[DFT-r2SCAN] AISe [R3m, #160]: a-axis lattice constant = 4.336 angstrom, lattice constant c = 20.88 angstrom, calculated density = 5.580 g/cm^3, ⟨dNN⟩ = 2.581 angstrom, shortest interatomic contact = 2.516 angstrom [lab value: AgInSe2 (chalcopyrite, I-42d): density 5.81 g/cm³ (X-ray)]
[DFT-HSE06] TaNb2CrN2 [P4/nmm, #129], (100) face, thickness t = 4.6 Å: WF = 3.88 eV
[DFT-r2SCAN] LaRhBN [P4/nmm, #129], Y at the La position (Y(La)), sublattice concentration 1/8: DOS near EF (about ±0.4 eV) = 0.191 states/eV per atom
[rVV10] PtS2Cl2 [C2/m, #12]: lowest ω_opt(Γ) (< 0 if imaginary) = 90.19 cm^-1
[DFT-PBEsol] AgMnSe2 [P-3m1, #164]: C12 = 61.48 GPa, C13 = 68.15 GPa, C33 = 103.6 GPa, C44 = 11.45 GPa, highest spin moment of any atom = 3.797 Bohr magnetons, Hill-averaged Poisson ratio = 0.416
[r²SCAN+SOC] Sr19YAg8Zn4 [Cm, #8]: DOS near EF (about ±0.4 eV) = 0.791 states/eV per atom
[PET-MAD-S 1.6+D3(BJ) (machine-learned potential)] Ca4NBiSe [Cmcm], neutral H interstitial, 28-atom cell, from the pure elements: E_f = 0.38 eV
[DFT-r2SCAN] Sc3Fe7Ga2 [C2/m], neutral Sc vacancy (20-fold site), 36-atom cell: mean outward relaxation of the nearest neighbours around the defect = -0.013 angstrom, maximum atomic displacement in the host lattice = 0.105 angstrom